Calculated properties

Calculations on MgGeO2 (#129) with rev-vdW-DF2 yield a softest optical mode frequency at q = 0 (negative if unstable) of -169.5 cm⁻¹. Calculations on CoNaO2 (#59) with DFT (PBEsol) yield a ΔEf of -1.26 eV/atom.